the Fe3SnGe (10-11) surface (R-3m, no. 166) (4.2 Å film) was studied in PBEsol+DMFT, where its largest local d moment surviving at long times in the paramagnet equals 2.167 μB and its maximum instantaneous local moment of a d shell equals 2.523 μB. Within PBEsol+DMFT, neutral interstitial H (H_i) in BaMnS2O8 (R-3, no. 148) (36-atom cell) is found to have a largest local d moment surviving at long times in the paramagnet of 4.887 μB and a maximum instantaneous local moment of a d shell of 4.899 μB. FeCo2PtNi4 (P4mm) was studied in PBEsol+DMFT, where its largest local d moment surviving at long times in the paramagnet equals 2.471 μB and its maximum instantaneous local moment of a d shell equals 2.725 μB. Within PBEsol+DMFT, Ti substituting for Ga in zinc-blende GaAs (F-43m) (1 in 16) is found to have a largest local d moment surviving at long times in the paramagnet of 0.993 μB and a maximum instantaneous local moment of a d shell of 1.617 μB. Within PBEsol+DMFT, substitutional Co on the Ru site (CoRu) in Ru2Al3 (I4/mmm, no. 139) (1 in 10) is found to have a largest local d moment surviving at long times in the paramagnet of 0.090 μB and a maximum instantaneous local moment of a d shell of 1.363 μB. AgFeS2O8 (C2/m, no. 12) was studied in PBEsol+DMFT (remark: not the ground state), where its largest local d moment surviving at long times in the paramagnet equals 4.746 μB and its maximum instantaneous local moment of a d shell equals 4.770 μB. Within PBEsol+DMFT, Zn2Cr3GaSe8 (R-3m) (remark: not the ground state) is found to have a largest local d moment surviving at long times in the paramagnet of 3.232 μB and a maximum instantaneous local moment of a d shell of 3.431 μB. Within PBEsol+DMFT, the Co2Ni3Cu2 (100) surface (I4mm, no. 107) (4.9 Å film) is found to have a largest local d moment surviving at long times in the paramagnet of 1.561 μB, a maximum instantaneous local moment of a d shell of 1.840 μB and a quasiparticle mass enhancement of 3.798. TaNi (P4/nmm, no. 129) was studied in PBEsol+DMFT, where its largest local d moment surviving at long times in the paramagnet equals 0.054 μB, its maximum instantaneous local moment of a d shell equals 1.041 μB and its quasiparticle mass enhancement equals 1.107. Within PBEsol+DMFT, substitutional Mo on the Si site (MoSi) in wurtzite-stannite MgCu2SiS4 (1 in 4) is found to have a largest local d moment surviving at long times in the paramagnet of 1.714 μB and a maximum instantaneous local moment of a d shell of 2.236 μB. CoPd2 (Immm, no. 71) was studied in PBEsol+DMFT, where its largest local d moment surviving at long times in the paramagnet equals 1.864 μB and its maximum instantaneous local moment of a d shell equals 1.988 μB. The (110) surface of Cr2FeAl (F-43m) (4.0 Å film) was studied in PBEsol+DMFT, where its largest local d moment surviving at long times in the paramagnet equals 2.118 μB and its maximum instantaneous local moment of a d shell equals 2.854 μB. wolframite-type NiMoO4 was studied in PBEsol+DMFT (remark: not the ground state), where its largest local d moment surviving at long times in the paramagnet equals 1.813 μB and its maximum instantaneous local moment of a d shell equals 1.871 μB. Within PBEsol+DMFT, the (10-11) surface of Fe3AlGe (R-3m) (8.4 Å film) is found to have a largest local d moment surviving at long times in the paramagnet of 1.924 μB and a maximum instantaneous local moment of a d shell of 2.369 μB. Within PBEsol+DMFT, NiSeO3 (Pnma, no. 62) (remark: not the ground state) is found to have a largest local d moment surviving at long times in the paramagnet of 1.889 μB and a maximum instantaneous local moment of a d shell of 1.921 μB. TaNb2Ge6 (C222, no. 21) was studied in PBEsol+DMFT, where its largest local d moment surviving at long times in the paramagnet equals 0.104 μB, its maximum instantaneous local moment of a d shell equals 1.726 μB and its quasiparticle mass enhancement equals 1.051. Within PBEsol+DMFT, a neutral Si vacancy defect (VSi) in TiSi (Cmmm, no. 65) (32-atom cell) is found to have a largest local d moment surviving at long times in the paramagnet of 0.160 μB and a maximum instantaneous local moment of a d shell of 1.627 μB. A (001) film of Fe2AgS3 (about 11 Å thick, with Se for the outermost S) was studied in PBEsol+DMFT, where its largest local d moment surviving at long times in the paramagnet equals 2.301 μB and its maximum instantaneous local moment of a d shell equals 2.634 μB. Sc3NiGa3Si2 (P31m) was studied in PBEsol+DMFT, where its largest local d moment surviving at long times in the paramagnet equals 0.068 μB and its maximum instantaneous local moment of a d shell equals 0.999 μB. Within PBEsol+DMFT, Cr substituting for V in NbVAl2 (P4/mmm) (12.5% Cr) is found to have a largest local d moment surviving at long times in the paramagnet of 2.501 μB and a maximum instantaneous local moment of a d shell of 3.073 μB. Within PBEsol+DMFT, SrRuO3 (P63/mmc) is found to have a largest local d moment surviving at long times in the paramagnet of 0.689 μB, a maximum instantaneous local moment of a d shell of 1.643 μB and a quasiparticle mass enhancement of 1.777. Sc2FeCo3 (R-3m, no. 166) was studied in PBEsol+DMFT, where its largest local d moment surviving at long times in the paramagnet equals 1.440 μB and its maximum instantaneous local moment of a d shell equals 2.178 μB. Within PBEsol+DMFT, Ta2CrCo (P4/mmm, no. 123) is found to have a largest local d moment surviving at long times in the paramagnet of 0.389 μB, a maximum instantaneous local moment of a d shell of 1.777 μB and a quasiparticle mass enhancement of 1.359. Within PBEsol+DMFT, A15 Nb3Si (Pm-3n) is found to have a largest local d moment surviving at long times in the paramagnet of 0.154 μB and a maximum instantaneous local moment of a d shell of 1.727 μB. Substitutional Ge on the Sb site (GeSb) in La3Co3Sb (P6_3/m, no. 176) (1 in 4) was studied in PBEsol+DMFT, where its largest local d moment surviving at long times in the paramagnet equals 0.695 μB and its maximum instantaneous local moment of a d shell equals 1.567 μB. Within PBEsol+DMFT, V2Ru (P-3m1, no. 164) is found to have a largest local d moment surviving at long times in the paramagnet of 0.160 μB, a maximum instantaneous local moment of a d shell of 1.864 μB and a quasiparticle mass enhancement of 1.258. Within PBEsol+DMFT, a neutral Ba vacancy defect (VBa) (12-fold site) in Ba3Ru2O7 (I4/mmm, no. 139) (24-atom cell) (remark: doubtful: the run may have ended in a false, metastable or unconverged electronic or spin state) is found to have a largest local d moment surviving at long times in the paramagnet of 1.689 μB and a maximum instantaneous local moment of a d shell of 2.205 μB. Within PBEsol+DMFT, RhMn3Te8 (R-3m, no. 166) is found to have a largest local d moment surviving at long times in the paramagnet of 3.226 μB and a maximum instantaneous local moment of a d shell of 3.436 μB. Within PBEsol+DMFT, substitutional Ti on the Cd site (TiCd) in wurtzite CdSe (12.5% Ti) is found to have a largest local d moment surviving at long times in the paramagnet of 1.940 μB and a maximum instantaneous local moment of a d shell of 2.118 μB. Within PBEsol+DMFT, the orthorhombic GdNiO3 (100) surface (8.2 Å film) is found to have a largest local d moment surviving at long times in the paramagnet of 0.927 μB and a maximum instantaneous local moment of a d shell of 1.394 μB. Substitutional W on the Cr site (WCr) in CrIr5 (Cmmm, no. 65) (1 in 6) was studied in PBEsol+DMFT, where its largest local d moment surviving at long times in the paramagnet equals 0.730 μB and its maximum instantaneous local moment of a d shell equals 2.146 μB. Within PBEsol+DMFT, Mo6CoRh (Pm-3) is found to have a largest local d moment surviving at long times in the paramagnet of 0.634 μB, a maximum instantaneous local moment of a d shell of 1.774 μB and a quasiparticle mass enhancement of 1.349.